Compound, System, Functional, Remark, Quadrupole coupling C_Q of ¹⁷O [MHz], Field-gradient asymmetry η
melt-quenched amorphous InGaZnO4 (quench rate 270 K/ps), "O atom (bonded to 2 In and 1 Ga; 3.90 Å from the defect) at an O vacancy (charge 0; the missing O was bonded to 2 In, 1 Ga and 1 Zn; nearest metals Zn at 1.8 Å, In at 1.9 Å, In at 2.7 Å, Ga at 3.3 Å and Ga at 3.5 Å)", r2SCAN meta-GGA, such values missed their lab check; a learned potential made the glass; includes a lasting rearrangement of the glass, 4.12, 0.67